Simulation summary

bilayer of α-In2Se3-type In2S3 (fourfold side up) on α-In2Se3-type In2S3 (fourfold side down) midway between AbBcA BaCcB and AbBcA CbAaC stacking, under a vertical pressure of 1 GPa, sites lettered from the bottom, anions in capitals by rev-vdW-DF2 (remark: not checked against measurements; a layer's own planes slip at some shifts, so it may keep its form only by symmetry) → energy (enthalpy) relative to AbBcA BaCcB stacking 33.95 meV per unit cell, interlayer spacing between the facing atomic planes 2.874 Å